First-principles data

Compound	Symmetry	Case	Theory	Remark	Result	expt.
Ti3Zn2N	P4132	(001) surface, 10.1 Å film	HISS	-	theoretical electronic band gap 0.00 eV	-
Cu3Au-type PtCu3	-	Au-on-Pt substitution (AuPt), 1 in 8	AM05	-	average DOS within approximately ±0.4 eV of the Fermi level 0.396 states/eV per atom	-
potassium lanthanum bromide (K3LaBr6)	No. 148	-	PET-OMat-S (machine-learned potential)	-	lowest zone-center optical phonon frequency (negative if imaginary) 22.67 cm⁻¹	-
BaCu2Al intermetallic	-	film with its surfaces parallel to the (11-20) planes, about 13 Å thick (on the ordered crystal's own axes), with Sr for the outermost Ba	DFT-HSE06	-	workfunction 3.56 eV	-
Sc2TeSe	P-6m2	(11-20) surface, 7.7 Å film	DFT-PBEsol	-	average DOS within approximately ±0.2 eV of the Fermi level 0.882 states/eV per atom	-
Ba2Zn2SiSn	No. 187	-	DFT-PBEsol	without LO-TO splitting	top zone-centre optical mode 230 cm⁻¹	-
platinum boride (Pt2B)	No. 194	Pb-on-Pt substitution (PbPt), 1 in 16	DFT-PBEsol	-	average DOS within approximately ±0.4 eV of the Fermi level 0.415 states/eV per atom	-
yttrium gallium telluride (Y6GaTe5)	No. 12	neutral Y monovacancy (VY) (site 1 of 2), 36-atom cell	DFT-r2SCAN	-	avg. 1NN radial relaxation around the defect (+ outward, − inward) 0.002 Å; maximum displacement of a host atom from its unrelaxed position 0.123 Å	-
ScAg3P2O8	C2/m	-	DFT-PBEsol	-	electron effective mass 0.60 m₀	-
TaNbMo6 intermetallic	No. 123	Hf-on-Nb substitution (HfNb), 1 in 4	PET-OMat-S (machine-learned potential)	-	substitutional energy 0.14 eV	-
mercury zinc telluride (Hg5Zn2Te7)	No. 22	In-on-Hg substitution (InHg) (site 1 of 3), 1 in 10	MS2	doubtful: it includes the strain energy of another functional's geometry	substitutional energy 0.27 eV	-
Hf2MnRh intermetallic	No. 123	(110) surface, 11.2 Å film	optB88-vdW	-	workfunction 3.96 eV	-
Sc3AsSe	No. 11	-	DFT-r2SCAN	-	average DOS within approximately ±0.4 eV of the Fermi level 0.658 states/eV per atom	-
titanium palladium antimonide (Ti5PdSb2)	No. 140	(100) surface, 10.4 Å film	DFT-HSE06	-	workfunction 4.28 eV	-
yttrium platinum silicide (Y2PtSi)	No. 11	(001) surface, 21.9 Å film	r2SCAN+SOC	-	average DOS within approximately ±0.2 eV of the Fermi level 0.357 states/eV per atom	-
α-MoB2	P6/mmm	Al substituting for Mo, 1 in 8	DFT-r2SCAN	-	lattice parameter a 3.011 Å; cell length c 3.317 Å; ⟨d⟩ from the doped site to its 12 NNs 2.380 Å; atomic volume change ΔΩ/Ω0 -0.613 %	-
lanthanum stannate	No. 227	Ca-on-La substitution (CaLa), 1 in 8	r2SCAN+D3(BJ)-ATM	doubtful: the moment doesn't fit the electron count, so bands are partly filled on this k-mesh	theoretical maximum bandgap in the neighbourhood of the Fermi energy 3.590 eV; theoretical energy gap between occupied and unoccupied states 0.000 eV	undoped La2Sn2O7 (pyrochlore, Fd-3m): band gap 4.5 eV
silver metaborate	No. 122	-	DFT-PBEsol	-	C33 269.6 GPa; C44 94.18 GPa; Poisson's ratio (Hill) 0.323; polycrystalline longitudinal elastic wave velocity vl 6.831 km s⁻¹; S-wave velocity of the polycrystalline material 3.493 km s⁻¹; elastic-constant Debye temperature TD 557.4 K	-
IrSn2 intermetallic	No. 225	Pt-on-Sn substitution (PtSn), 1 in 16	r2SCAN+SOC	-	average DOS within approximately ±0.4 eV of the Fermi level 0.436 states/eV per atom	-
magnesium yttrium telluride (MgY2Te4)	No. 12	(001) surface, 13.1 Å film	DFT-HSE06	-	VBM depth below vacuum 5.01 eV	-
Cs2ZrCl4Br2	C2/m	neutral Br vacancy, 36-atom cell, from the pure elements	r2SCAN+rVV10	-	defect formation energy 3.76 eV	-
Mg3ZrCu8 intermetallic	No. 156	-	DFT-PBEsol	-	average DOS within approximately ±0.4 eV of the Fermi level 0.430 states/eV per atom	-
magnesiocoulsonite (MgV2O4)	-	-	DFT-r2SCAN	not the ground state	lattice parameter a 8.391 Å	a = 8.413 Å (spinel)
RbNa2AuO2	Pnnm	Ca substituting for Na, 1 in 16	DD-RSH-CAM	-	theoretical maximum bandgap in the neighbourhood of the Fermi energy 3.569 eV; maximum atom-resolved spin moment 0.029 μB	-